formula & system & method & remark & C_Q(⁷¹Ga) [MHz] \\
\hline
low-density a-InGaZnO4 model with ρ = 5.53 g·cm⁻³ & Ga atom (bonded to 4 O; 3.88 Å from the defect) at an O vacancy (charge 0; the missing O was bonded to 1 In and 2 Ga; nearest metals Ga at 1.5 Å, In at 1.7 Å, Ga at 2.5 Å, Zn at 3.3 Å and In at 3.4 Å) & HSE06 on r2SCAN geometries & such values missed their lab check; a learned potential made the glass & 19.2 \\